Formula & Symmetry & Theory & Result \\
\hline
monoclinic Na$_{2}$Mg$_{2}$Al(PO$_{4}$)$_{3}$ & C2 & r²SCAN & ε$_{∞}$ 2.16; frequency of the lowest-lying optical mode 68 cm^-1; wavenumber of the highest vibrational mode at the Brillouin zone center with TO–LO splitting 1200 cm^-1; 1/ε$_{∞}$ − 1/ε_0 0.251 \\
ScAl9N10 & P3m1 & r²SCAN & ε$_{∞}$ 4.54; lowest zone-centre optical mode frequency 71 cm^-1; wavenumber of the highest vibrational mode at the Brillouin zone center with TO–LO splitting 911 cm^-1 \\
orthorhombic HfTi$_{2}$O$_{6}$ & Pbcn & HSE & ε$_{∞}$ 5.24; lowest zone-centre optical mode frequency 69 cm^-1; wavenumber of the highest vibrational mode at the Brillouin zone center with TO–LO splitting 900 cm^-1 \\
orthorhombic Ti$_{2}$GeO$_{6}$ & Pnnm & r²SCAN & ε$_{∞}$ 5.82; lowest zone-centre optical mode frequency 85 cm^-1; wavenumber of the highest vibrational mode at the Brillouin zone center with TO–LO splitting 830 cm^-1; lowest polar phonon frequency 116 cm^-1; static birefringence 5.60 \\
TlBaTiTaO6 & R3m & r2SCANh & ε$_{∞}$ 5.42; lowest zone-centre optical mode frequency 93 cm^-1; wavenumber of the highest vibrational mode at the Brillouin zone center with TO–LO splitting 841 cm^-1 \\
orthorhombic BaTa$_{6}$O$_{16}$ & Amm2 & r2SCANh & ε$_{∞}$ 4.74; lowest zone-centre optical mode frequency -57 cm^-1; wavenumber of the highest vibrational mode at the Brillouin zone center with TO–LO splitting 969 cm^-1 \\
NiNb2O6 & Pbcn & HSE06, on the structure from r2SCAN+U & ε$_{∞}$ 4.97 \\
Ag3AsS4 & Pmn21 & r2SCANh & ε$_{∞}$ 6.48; lowest zone-centre optical mode frequency 27 cm^-1; wavenumber of the highest vibrational mode at the Brillouin zone center with TO–LO splitting 412 cm^-1 \\
monoclinic Cu$_{3}$V$_{2}$O$_{8}$ & P2$_{1}$/c & HSE06, on the structure from r2SCAN+U & ε$_{∞}$ 4.59 \\
pseudobrookite Sc$_{2}$TiO$_{5}$ & - & r²SCAN & ε$_{∞}$ 4.44; lowest zone-centre optical mode frequency 102 cm^-1; wavenumber of the highest vibrational mode at the Brillouin zone center with TO–LO splitting 861 cm^-1; lowest polar phonon frequency 144 cm^-1; static birefringence 1.57 \\
LaAsO4 & P6222 & r2SCAN0 & ε$_{∞}$ 2.72; lowest zone-centre optical mode frequency 22 cm^-1; wavenumber of the highest vibrational mode at the Brillouin zone center with TO–LO splitting 946 cm^-1 \\
trirutile ZnTa$_{2}$O$_{6}$ & - & r2SCANh & ε$_{∞}$ 4.79; lowest zone-centre optical mode frequency 29 cm^-1; wavenumber of the highest vibrational mode at the Brillouin zone center with TO–LO splitting 906 cm^-1 \\
LaO(O3) & Pmn21 & HSE06, on the structure from r2SCAN+rVV10 & ε$_{∞}$ 3.51 \\
monoclinic Ba$_{9}$La$_{2}$Ti$_{12}$O$_{36}$ & Cm & r²SCAN & ε$_{∞}$ 5.45; lowest zone-centre optical mode frequency 62 cm^-1; wavenumber of the highest vibrational mode at the Brillouin zone center with TO–LO splitting 807 cm^-1; mean polar phonon frequency 111 cm^-1 \\
triclinic TiV$_{2}$O$_{7}$ & P1 & r2SCAN+U & ε$_{∞}$ 6.26; frequency of the lowest-lying optical mode 62 cm^-1; wavenumber of the highest vibrational mode at the Brillouin zone center with TO–LO splitting 1064 cm^-1; max. principal BEC of Ti 9.94 e; refractive index for light polarised along the slowest principal axis 2.64 \\
HBO2 & Pna21 & r²SCAN & ε$_{∞}$ 2.75; lowest zone-centre optical mode frequency 197 cm^-1; wavenumber of the highest vibrational mode at the Brillouin zone center with TO–LO splitting 3550 cm^-1 \\